Calculated properties

| Crystal | Case | Theory | Remark | Result |
|---|---|---|---|---|
| isolated In adatom at the A step of stepped Ag(111) (square microfacet) | - | transition-state theory on RPBE with r2SCAN+rVV10's prefactor | the same calculation in r2SCAN+rVV10 missed its lab check on barriers; only a scale, as the barrier is under 3 kT | rate per path of hopping along the step's foot (400 °C) 1.6e+11 s⁻¹ |
| Al vacancy close to the SiO2/Al0.25Ga0.75N interface for the two polar orientations of Al0.25Ga0.75N | 5.9 Å into the Al0.25Ga0.75N from interface 1, the metal face, (0001), of Al0.25Ga0.75N against SiO2, at a site bonded to 4 N | DFT (r2SCAN) | one site in one model; a broken-symmetry spin state; the same calculation in HSE06 missed its lab check | effective correlation energy U (charge 0) 0.50 eV |